Computed values

fresnoite-type Cs2V3O8 by DFT (r2SCAN) => density 3.76 g/cm³, energy above competing phases -8 meV/atom, cohesive energy 5.53 eV/atom
(10-11) BaAl2H8 surface (space group R-3m) by DFT (r2SCAN) => surface energy 0.14 J/m2
SrAu3Ga4 (space group P4/mmm), (102) surface by DFT (r2SCAN) => surface energy 0.82 J/m2
(010) Zr3ZnN surface (space group Cmcm) by DFT (r2SCAN) => surface energy 1.76 J/m2